Calculated properties

the gas-phase ligand exchange RuOF4 + GeH4 → RuH(O)F3 + GeH3F by ωB97X-D3(BJ) -> length of the reacting Ru–F bond in the first reactant 1.83 Å, first-reactant Mayer bond order for the Ru–F bond that undergoes reaction 0.83, q<sub>Hirshfeld</sub>(Ru) in the first reactant 1.00 e, separation between the Ge and H atoms of the second reactant's reacting bond 1.53 Å, Mayer bond index for the Ge-H bond that reacts in the second reactant 0.96, Hirshfeld partial charge on the Ge atom of the second reactant 0.24 e